Simulation summary

CaAg₂Ga (space group R3̄m, No. 166), (112̄0) slab, 11.3 Å thick film
functional: DFT (LDA)
remark: doubtful: it includes the strain energy of another functional's geometry
specific surface energy: 1.19 J/m^2